When NbRhSi (F-43m, no. 216) is calculated with rSCAN, the formation energy is -0.7 eV atom⁻¹.
We ran LDA on S3Se3VZr2 (P3m1, no. 156) (remark: doubtful: it includes the strain energy of another functional's geometry) and found that its formation energy is -1.2 eV atom⁻¹.
When CdMg2O3 (P3m1, no. 156) is calculated with RPA@r²SCAN, the formation energy is -2.3 eV atom⁻¹.
We ran r²SCAN on Ga3NiSc2 (P3m1, no. 156) and found that its formation energy is -0.7 eV atom⁻¹.
We ran LDA on ordered Hf0.5Ti0.5SeTe (P2/m, no. 10) and found that its formation energy is -1.0 eV atom⁻¹.
When PRhTe (P213, no. 198) is calculated with GGA-PBEsol, the formation energy is -0.6 eV atom⁻¹.
We ran vdW-DF-cx on CrO3Sb (R3c, no. 161) and found that its formation energy is -1.7 eV atom⁻¹.
We ran r²SCAN+D3(BJ) on Sr2Ca2Mg2Sb3As (Cm) and found that its formation energy is -1.2 eV atom⁻¹.